Crystal, Space group, Method, Remark, Formation energy [eV per atom]
ScLaO3, R32, DFT-r2SCAN, doubtful: it includes the strain energy of another functional's geometry, -3.70
Mg2Cd2HgTe5, No. 156, DFT-PBE, -, -0.56
HfTa2TiSi4, No. 160, MACE-MPA-0 (machine-learned potential), -, -0.30
Cd3Hg3Se2Te4, No. 156, PBE+D3(BJ), doubtful: it includes the strain energy of another functional's geometry, -0.26